Q: What does HSE12 give for MoSeTe [R3m] (+1.5% biaxial strain in the (0001) plane)?
A: The theoretical direct gap Eg,dir is 1.702 eV.

Task: estimate the HSE result for Cs2AgRhCl6 [P-3m1].
Answer: theoretical VBM–CBM gap 2.9 eV

Q: What does r2SCAN+SOC give for SrLaAg2Sn2 [P-3m1]?
A: The atomic volume is 28 Å3/atom.

Q: What does MACE-MPA-0 (machine-learned potential) give for NiCu3In2 [P-3m1] (-1.2% biaxial strain in the (10-10) plane)?
A: The wavenumber of the lowest-lying optical phonon at the Brillouin zone centre (negative if imaginary) is 69.00 cm^-1.